First-principles data

| Formula | Space group | Functional | Result |
|---|---|---|---|
| tetragonal LaAgIn6 | No. 123 | DFT (r2SCAN) | width of the hyperbolic region 0.00 eV; mean imaginary dielectric constant ε₂ due to interband transitions at wavelengths of 800 to 2500 nm 43 |
| Ti6Si2B | P-62m | DFT (r2SCAN) | average Bader volume per Ti atom 11.6 Å^3; average Bader volume per Si atom 22.8 Å^3; average Bader volume per B atom 16.1 Å^3 |
| tetragonal Ta2MnFeIr2Zn2 | No. 115 | DFT (r2SCAN) | atomic volume 14.6 Å³ per atom |
| tetragonal LaNiRhSi2 | No. 119 | DFT (r2SCAN) | average net Bader charge per La atom 1.54 e; average net Bader charge per Ni atom -0.32 e; average net Bader charge per Rh atom -1.11 e; average net Bader charge per Si atom -0.06 e |